First-principles data

crystal & space group & method & result \\
\hline
K3Tl2PaSe6 & C2/m & r2SCAN+rVV10 & mean Bader basin volume V_Bader of K 21.7 Å³; mean Bader basin volume V_Bader of Tl 25.9 Å³; mean Bader basin volume V_Bader of Pa 20.3 Å³; mean Bader basin volume V_Bader of Se 37.1 Å³ \\
YNi2Cu4 & I4/mmm & r²SCAN & mean Bader basin volume V_Bader of Y 13.7 Å³; mean Bader basin volume V_Bader of Ni 12.8 Å³; mean Bader basin volume V_Bader of Cu 13.4 Å³ \\
Ba6Rh5O15 & R32 & r²SCAN & mean Bader basin volume V_Bader of Ba 23.1 Å³; mean Bader basin volume V_Bader of Rh 11.7 Å³; mean Bader basin volume V_Bader of O 13.0 Å³ \\
Mn2FeSnN & P4/mmm & r²SCAN & mean Bader basin volume V_Bader of Mn 11.2 Å³; mean Bader basin volume V_Bader of Fe 11.6 Å³; mean Bader basin volume V_Bader of Sn 22.1 Å³; mean Bader basin volume V_Bader of N 10.0 Å³ \\
MgAgGa2 & P4/mmm & r²SCAN & mean Bader basin volume V_Bader of Mg 6.0 Å³; mean Bader basin volume V_Bader of Ag 22.4 Å³; mean Bader basin volume V_Bader of Ga 20.7 Å³ \\
ZrMn2GeC & Cmcm & r²SCAN & mean Bader basin volume V_Bader of Zr 13.5 Å³; mean Bader basin volume V_Bader of Mn 11.9 Å³; mean Bader basin volume V_Bader of Ge 18.4 Å³; mean Bader basin volume V_Bader of C 13.3 Å³ \\
Ca2MgZn4Al3 & P-4m2 & r²SCAN & mean Bader basin volume V_Bader of Ca 14.9 Å³; mean Bader basin volume V_Bader of Mg 7.4 Å³; mean Bader basin volume V_Bader of Zn 27.1 Å³; mean Bader basin volume V_Bader of Al 18.3 Å³ \\
Na2PdH2 & I4/mmm & r²SCAN & mean Bader basin volume V_Bader of Na 9.4 Å³; mean Bader basin volume V_Bader of Pd 27.0 Å³; mean Bader basin volume V_Bader of H 12.3 Å³ \\
La6NiRu2Cl3 & C2/m & r2SCAN+rVV10 & mean Bader basin volume V_Bader of La 24.9 Å³; mean Bader basin volume V_Bader of Ni 26.2 Å³; mean Bader basin volume V_Bader of Ru 29.8 Å³; mean Bader basin volume V_Bader of Cl 30.3 Å³ \\
BaSrAuGe3 & Fmmm & r²SCAN & mean Bader basin volume V_Bader of Ba 27.0 Å³; mean Bader basin volume V_Bader of Sr 20.7 Å³; mean Bader basin volume V_Bader of Au 30.1 Å³; mean Bader basin volume V_Bader of Ge 27.1 Å³ \\
BaSrBiInO6 & P42/nnm & r²SCAN & mean Bader basin volume V_Bader of Ba 22.4 Å³; mean Bader basin volume V_Bader of Sr 17.0 Å³; mean Bader basin volume V_Bader of Bi 12.1 Å³; mean Bader basin volume V_Bader of In 11.2 Å³; mean Bader basin volume V_Bader of O 14.1 Å³ \\
Ba5Ta2O9(O2) & C2/c & r²SCAN & mean Bader basin volume V_Bader of Ba 23.2 Å³; mean Bader basin volume V_Bader of Ta 9.0 Å³; mean Bader basin volume V_Bader of O 14.4 Å³ \\
La2GaGe2 & C2/m & r²SCAN & mean Bader basin volume V_Bader of La 24.1 Å³; mean Bader basin volume V_Bader of Ga 21.6 Å³; mean Bader basin volume V_Bader of Ge 28.3 Å³ \\
RbIrCdIn2 & P4/mmm & r²SCAN & mean Bader basin volume V_Bader of Rb 27.5 Å³; mean Bader basin volume V_Bader of Ir 28.2 Å³; mean Bader basin volume V_Bader of Cd 28.8 Å³; mean Bader basin volume V_Bader of In 29.6 Å³ \\
Sc2ZrCo & Cmcm & r²SCAN & mean Bader basin volume V_Bader of Sc 13.5 Å³; mean Bader basin volume V_Bader of Zr 27.0 Å³; mean Bader basin volume V_Bader of Co 26.5 Å³ \\
AcRhPuO6 & P312 & r2SCAN+U & mean Bader basin volume V_Bader of Rh 11.4 Å³; mean Bader basin volume V_Bader of Ac 22.9 Å³; mean Bader basin volume V_Bader of Pu 14.2 Å³; mean Bader basin volume V_Bader of O 14.6 Å³ \\
Fe5NiRh6 & Cmmm & r²SCAN & mean Bader basin volume V_Bader of Fe 10.2 Å³; mean Bader basin volume V_Bader of Ni 11.0 Å³; mean Bader basin volume V_Bader of Rh 16.3 Å³ \\
FeNi6As & P4/mmm & r²SCAN & mean Bader basin volume V_Bader of Fe 10.1 Å³; mean Bader basin volume V_Bader of Ni 10.7 Å³; mean Bader basin volume V_Bader of As 14.2 Å³ \\
FrLa3F10 & Fm-3m & r²SCAN & mean Bader basin volume V_Bader of Fr 35.7 Å³; mean Bader basin volume V_Bader of La 17.8 Å³; mean Bader basin volume V_Bader of F 15.0 Å³ \\
barium hexafluoroiridate(IV) (BaIrF6) & R-3 & r²SCAN & mean Bader basin volume V_Bader of Ba 23.0 Å³; mean Bader basin volume V_Bader of Ir 12.1 Å³; mean Bader basin volume V_Bader of F 13.2 Å³ \\
Ga6(BO3)5F3 & P63/m & r²SCAN & mean Bader basin volume V_Bader of Ga 6.8 Å³; mean Bader basin volume V_Bader of B 1.6 Å³; mean Bader basin volume V_Bader of O 13.1 Å³; mean Bader basin volume V_Bader of F 12.1 Å³ \\
Ti4CuZn5 & P4/mmm & r²SCAN & mean Bader basin volume V_Bader of Ti 12.2 Å³; mean Bader basin volume V_Bader of Cu 12.9 Å³; mean Bader basin volume V_Bader of Zn 17.2 Å³ \\
SmZnPO & R-3m & r²SCAN & mean Bader basin volume V_Bader of Sm 16.5 Å³; mean Bader basin volume V_Bader of Zn 13.2 Å³; mean Bader basin volume V_Bader of P 24.6 Å³; mean Bader basin volume V_Bader of O 14.6 Å³ \\
Ba2LaNbO6 & R-3 & r²SCAN & mean Bader basin volume V_Bader of Ba 23.8 Å³; mean Bader basin volume V_Bader of La 17.8 Å³; mean Bader basin volume V_Bader of Nb 8.9 Å³; mean Bader basin volume V_Bader of O 14.6 Å³ \\